Simulation summary

According to r2SCAN+rVV10, orthorhombic KLaTi2O6 (space group Amm2, no. 38) has a calculated band gap of 2.26 eV.
According to LDA, rhombohedral WAlCrN3 (space group R32, no. 155) (remark: doubtful: the gap is so narrow that the bands may be crossed or inverted) has a calculated band gap of 0.09 eV.
At the rev-vdW-DF2 level, spinel Cr3O4 (space group Fd-3m, no. 227) (under an applied pressure of 8 GPa) shows a calculated band gap of 0.00 eV.
According to GGA-PBEsol, wurtzite MgSe (space group P63mc, no. 186) has a calculated band gap of 2.52 eV. As measured, MgSe (zincblende, F-43m) has a band gap of 4.0 eV.
According to GLLB-SC, AlB3N4 (space group Pmm2) (at 1 GPa) has a calculated band gap of 5.46 eV.
According to LDA, orthorhombic LiC (space group Immm, no. 71) ((100)-plane biaxial strain: -2.25%, cell clamped out of plane) has a calculated band gap of 3.07 eV.
According to GGA-PBE, Rb2LiMoF6 (space group Fm-3m) has a calculated band gap of 2.10 eV.
According to HSE06@PBE, gamma-SnF2 (space group P41212) has a calculated band gap of 4.01 eV.
At the HSEsol level, CuAu-I ordered InGaAs2 (space group P-4m2) shows a calculated band gap of 0.28 eV. As measured, Ga0.5In0.5As (alloy, F-43m) has a band gap of 0.72 eV (polycrystal, 300 K, direct, n = 5e16 to 2.5e18 cm-3, photoconductivity).
At the PBE+D3 level, InAuO (space group Cmme) (at 3 GPa) shows a calculated band gap of 0.00 eV.
According to LAK, rhombohedral ZnGeN2 (space group R3m, no. 160) (-1% uniaxial deformation along [0001]) has a calculated band gap of 0.00 eV. In the lab, unstrained ZnGeN2 (orthorhombic, Pna21) shows a band gap of 3.3 eV (direct).
According to GGA-PBE, monoclinic HfTi3O8 (space group C2/m, no. 12) (+3% axial strain along [010] at fixed cross-section) has a calculated band gap of 1.83 eV.
At the LDA level, orthorhombic TiMo (space group Cmmm, no. 65) (sheared by +1.12% between the [100] and [010] axes) shows a calculated band gap of 0.00 eV.
According to HSE06@PBE, a two-dimensional (2D) nanosheet of BiSbSeTe2 (biaxially strained in plane by +0.5%) has a calculated band gap of 1.18 eV.
According to LDA, hexagonal Au4C2N3F3 (space group P-62m, no. 189) has a calculated band gap of 0.00 eV.
According to HSE06@PBE, orthorhombic ZrGeO4 (space group Cmmm, no. 65) has a calculated band gap of 3.07 eV.